Calculations on the (10-1) surface of LaYS3 (space group P21/m) (ending in S (out of LaS) over S, Y, La (out of LaS) and S, from the bulk band edges) with HSE06 yield a valence band maximum below the vacuum level of 6.49 eV.

Calculations on the (100) AuTe2F surface (space group Cm, #8) (outermost layer Te, subsurface Au) with r2SCAN+rVV10 yield a work function Φ of 4.44 eV.

Calculations on a neutral Nb vacancy in Mg4Nb2O9 (space group P-3c1) (Nb-rich) with r2SCAN yield a ΔEf without atomic relaxation of 18.50 eV and a change in total magnetic moment of 1 μB.

With HSE06 on a learned potential's paths, we obtain for vacancy-mediated O self-diffusion in Bi2OS2 (space group P4/nmm, #129) (ion charge: -2, path: the easiest) an activation energy for migration of 0.46 eV.

Calculations on the (101) surface of MoB (space group I41/amd) (ending in Mo over B and Mo) with r2SCAN yield a work function Φ of 3.74 eV.

In the lab, Bi2SnS4 (hexagonal) shows a band gap of 0.54 eV. Calculations on Bi2SnS4 (space group R-3m, #166) with r2SCAN+rVV10 yield a calculated band gap of 0.77 eV.

Calculations on a S-on-Zn antisite defect (S_Zn) in ordered ZnSe0.5S0.5 (space group P3m1, #156) (Wyckoff position 1b at (1/3, 2/3, 0.48)) with r2SCAN with HSE06 band edges (remark: further charges may be stable) yield a number of unpaired spins in charge state 0 of 0.00, a number of unpaired spins in charge state -1 of 1 and a number of unpaired spins in charge state -2 of 0.00.

With r2SCAN with HSE06 band edges, we obtain for Te on S's site in Cu2ZnSiTe3S (space group Cm) (in the growth that favours it most) a formation energy E_f of the defect with charge 0 for a Fermi level at the top of the valence band of -0.09 eV.

Calculations on the (001) La3Cu2Sn2 surface (space group Immm, #71) (outermost layer La, subsurface Sn) with r2SCAN yield a work function Φ of 2.53 eV.

Calculations on Fe at the Zn position (Fe_Zn) in ordered Cd0.2Zn0.8Se (space group I-4m2, #119) (atomic position 4e: 0, 0, 0.39) with r2SCAN with HSE06 band edges yield a zero-phonon line for electron capture in charge state +1 of 1.36 eV, a reorganisation energy λ for electron capture by a centre of charge +1 of 0.22 eV, a mean phonon energy of the q → q − 1 electron-capture transition with q = +1 of 23 meV, a Huang–Rhys factor S (lower bound, electron capture, q = +1) of 9.9, a classical energy barrier to non-radiative electron capture by the defect in charge state +1 of 1.42 eV and a luminescence peak if a centre of charge +1 captures an electron radiatively of 1.13 eV.

Calculations on the (001) surface of clinopyroxene MgGeO3 (space group C2/c) (ending in O over 2 O) with r2SCAN yield an occupied surface-state energy referenced to the valence band top of 0.55 eV and a direction-averaged surface stress (tensile positive) of 1.7 N/m.

Calculations on Be at the In position paired with Cd at the In position (Be_In–Cd_In) in zinc-blende indium monophosphide (space group F-43m, #216) with HSE06 (remark: the host may rearrange around Be_In–Cd_In(0)) yield a transition level ε(0/2-) measured from the VBM of 0.38 eV and a transition level ε(0/2-) measured down from the CBM of 0.97 eV.

With r2SCAN, we obtain for the (112) surface of LaIr2B2C (space group I4/mmm) (ending in B over LaIr2C) an outward relaxation of surface B atoms relative to the slab center of -0.40 Å.

With r2SCAN, we obtain for the (101) D022 hafnium trialuminide surface (outermost layer half a plane of Al, subsurface Al and Hf) a work function Φ of 4.37 eV.

Calculations on the (010) NaNd2OsO6 surface (space group P2_1/c, #14) (outermost layer O, subsurface O, from the bulk band edges) with HSE06 (remark: 4f levels left out) yield an EA of 3.24 eV.

With r2SCAN+rVV10, we obtain for a self-trapped hole in WS2 (space group P-6m2) (remark: no self-trapped carrier was found) a self-trapping energy of 0.00 eV.

With r2SCAN+rVV10 with HSE06 band edges, we obtain for Mg on Ca's site in CaMg2Bi2 (space group P-3m1) (in the growth that favours it most) a formation energy E_f of the defect with charge 0 for a Fermi level at the top of the valence band of 0.10 eV.

With r2SCAN, we obtain for the (001) Y2Ni2Sn surface (space group Immm, #71) (outermost layer Y, subsurface Ni2Sn) a direction-averaged surface stress (tensile positive) of 2.1 N/m.

With r2SCAN, we obtain for Ti(SeO3)2 (space group P2_1/c, #14) a calculated band gap of 2.93 eV.

With HSE06, we obtain for interstitial O in RbMoO3(IO3) (space group Pna21) a transition level ε(2+/+) measured from the VBM of 1.59 eV, a transition level ε(2+/+) measured down from the CBM of 2.17 eV, a transition level ε(+/0) measured from the VBM of 1.79 eV, a transition level ε(+/0) measured down from the CBM of 1.96 eV, a transition level ε(0/2-) measured from the VBM of 2.39 eV and a transition level ε(0/2-) measured down from the CBM of 1.37 eV.

Calculations on a Te-on-Cl antisite defect (Te_Cl) in GaTeCl (space group Pnnm, #58) with HSE06 yield a transition level ε(2+/+) measured from the VBM of 0.07 eV, a transition level ε(2+/+) measured down from the CBM of 2.95 eV, a transition level ε(+/0) measured from the VBM of 1.02 eV, a transition level ε(+/0) measured down from the CBM of 2.01 eV, a transition level ε(0/-) measured from the VBM of 1.72 eV and a transition level ε(0/-) measured down from the CBM of 1.31 eV.

With r2SCAN with HSE06 band edges, we obtain for a missing Sr atom (v_Sr) in Sr4Hf3SnO12 (space group P-1, #2) (Wyckoff position 2i (0.5, 0.03, 0.25), at the chemical potential limit that most favours the defect) (remark: further charges may be stable) a midgap formation energy of 0.09 eV.

Calculations on the (101) surface of Ca2Au (space group Pnma) (ending in CaAu over Ca) with r2SCAN yield a direction-averaged surface stress (tensile positive) of 0.3 N/m.

Calculations on the (100) surface of orthorhombic LaYO3 (space group Pnma) (ending in 2 O over LaO, from the bulk band edges) with HSE06 yield a valence band maximum below the vacuum level of 6.40 eV.